Computed values

Cr2PbK2O8 (R-3m) by DD-r2SCANH => theoretical largest energy gap near the Fermi level 4.775 eV, theoretical energy of the lowest unoccupied state relative to the highest occupied state 4.775 eV
GaS (R-3m), Mo substitutional on Ga, substituted fraction x = 1/14 by DFT (PBEsol) => M_tot per cell 1 Bohr magnetons, largest atomic spin magnetic moment 0.920 Bohr magnetons
Sn2HfS6 (C2/m), isolated sheet, 1 layer thick by DFT-LDA => ionization potential 6.7 eV
La3P2 (R-3m) by r2SCAN+SOC => density of states within about 0.4 eV of the Fermi energy 0.864 states/eV per atom
Ru3Cr (Imm2), (100) slab, 8.0 Å thick film by r2SCAN meta-GGA (remark: doubtful: a missing or small moment may come from starting with too little spin, or none) => density of states within about 0.2 eV of the Fermi energy 1.125 states/eV per atom
Mn (P63/mmc) by r2SCAN meta-GGA => theoretical energy gap 0.0 eV [measured: Mn (phase not stated): band gap = 0 eV (a metal, no gap)]
corundum-type V2O3 (R-3c), Pb substituting for V, 1 in 16 by HSE06 hybrid DFT => density of states within about 0.4 eV of the Fermi energy 0.009 states/eV per atom, M_tot per cell 29 Bohr magnetons, largest atomic spin magnetic moment 1.695 Bohr magnetons
LiCeCu2P2, (11-20) film, about 8 Å thick, with La for the outermost Ce by DFT (PBEsol) => average distance from each atom to its closest neighbor 2.423 Å, vertical distance between the top and bottom atoms 6.076 Å, separation between a replacement atom and the closest atom in the rest of the thin film 2.870 Å
Sc8Ru2Al (Cm) by OFR2 => density of states within about 0.4 eV of the Fermi energy 0.814 states/eV per atom
VCs2F4 (I4/mmm), S substitutional on F (next to 1 V), substituted fraction x = 1/20 by r2SCAN+rVV10 (remark: not the ground state) => M_tot per cell 14 Bohr magnetons
BiSn2Au6 (C2/c), Mn substitutional on Bi, substituted fraction x = 1/4 by r2SCAN+rVV10 => density of states within about 0.4 eV of the Fermi energy 0.357 states/eV per atom, spin polarization near E_F -0.94 %, M_tot per cell 4.392 Bohr magnetons, largest atomic spin magnetic moment 4.426 Bohr magnetons
WV2TiN2 (Imm2), (100) slab, 5.9 Å thick film by HSE12 => theoretical energy gap 0.0 eV
AgCs2As (Cmcm), neutral interstitial Cu atom, 32-atom supercell, referenced to the pure elements by r2SCAN+D4 (remark: doubtful) => defect formation energy 2.0 eV
AlCu2Ni (I4/mmm), Ge substitutional on Al, dopant: Ge, 20% by r2SCAN meta-GGA => average nearest-neighbor distance at the 12-coordinate dopant site 2.548 Å, change in cell volume per atom 0.417 %
Co3CrMg2S8 (R-3m), neutral S-on-Mg antisite defect, 28 atoms/cell by r2SCAN meta-GGA (remark: not the ground state) => avg. 1NN radial relaxation around the defect (+ outward, − inward) 0.093 Å, maximum host-atom displacement Δr_max 0.116 Å
SrCaAg (C2/m), (110) surface, 16.1 Å film by DFT-LDA => density of states within about 0.2 eV of the Fermi energy 0.648 states/eV per atom
CuAg2FrTeS (Cm) by HSE06 hybrid DFT => ΔH_mix relative to FrAg2CuTe2 (C2/m) and FrAg2CuS2 (C2/m) 6.889 meV atom⁻¹
Ag3Pt (R-3m), (11-20) slab, 7.0 Å thick film by WC (remark: doubtful) => density of states within about 0.2 eV of the Fermi energy 0.426 states/eV per atom
GaLaO3 (Imma) by revM06 => theoretical energy gap 7.4 eV [measured: GaLaO3 (orthorhombic perovskite, Pnma): band gap = 4.4 eV]
PbCa2Br6, neutral Br vacancy (next to 1 Ca and 2 Pb) in a sheet, 27 atoms/cell by r2SCAN+rVV10 => M_tot per cell 1 Bohr magnetons, largest atomic spin magnetic moment 0.184 Bohr magnetons
Ag5Pt4 (I4/mmm) by HSE06 hybrid DFT (remark: doubtful: it includes the strain energy of another functional's geometry) => enthalpy of formation 0.0 eV per atom
AlZnPdRh (P4mm) by PET-MAD-S 1.6 (machine-learned potential) => frequency of the lowest Γ-point optical mode (negative values denote imaginary frequencies) 118.7 cm⁻¹
ordered Hf0.125Zr0.875N (P-6m2) by DFT (PBEsol) => density of states within about 0.4 eV of the Fermi energy 0.265 states/eV per atom, shear modulus (VRH average) 160.9 GPa, E_Hill 401.8 GPa, elastic tensor component C11 510.0 GPa, elastic tensor component C12 150.0 GPa, elastic tensor component C13 132.0 GPa
InSbSe3, neutral Se vacancy (next to 3 In and 3 Sb) in a sheet, 20-atom cell by HSE06 hybrid DFT => ionization potential 5.4 eV
Bi2MnTe4 (P-1) by PBEsol+DMFT (remark: not the ground state) => largest paramagnetic-state d-shell local moment at long times 4.786 Bohr magnetons, instantaneous d-shell moment (maximum over sites) 4.809 Bohr magnetons
VAgLi2S3Se (Cm) by DFT (PBEsol) => 50th-percentile optical transition energy 4.497 eV, ΔH_mix relative to Ag3VS3Se (R3m) and Li3VS3Se (R3m) -12.62 meV atom⁻¹
AgAuK2O4 (Amm2), neutral Au vacancy, 32 atoms/cell by PBEsol+D3(BJ) => M_tot per cell 2.97 Bohr magnetons, largest atomic spin magnetic moment 0.486 Bohr magnetons
AlIn2Zr (I4/mmm), (100) slab, 4.1 Å thick film by DFT (PBEsol) (remark: doubtful) => density of states within about 0.2 eV of the Fermi energy 0.792 states/eV per atom
MgRhIn2 (Cmcm) by DFT-LDA => density of states within about 0.2 eV of the Fermi energy 0.361 states/eV per atom
Fe3VTa2 (R-3m) by r2SCAN meta-GGA (remark: doubtful) => density of states within about 0.4 eV of the Fermi energy 0.813 states/eV per atom, spin polarization near E_F 16.42 %, largest atomic spin magnetic moment 2.311 Bohr magnetons
Sb2OSSe (C2/m) by HSE06+D3 => cell length a 11.25 Å, unit-cell edge length b 4.054 Å, cell length c 10.29 Å, density 5.400 g/cm3, average distance from each atom to its closest neighbor 2.300 Å, lattice parameter β (conventional cell) 103.7 degrees
MoZrSeTe3 (P3m1), neutral Mo-on-Zr antisite defect, 24-atom supercell, referenced to the pure elements by rVV10 => defect formation energy 2.2 eV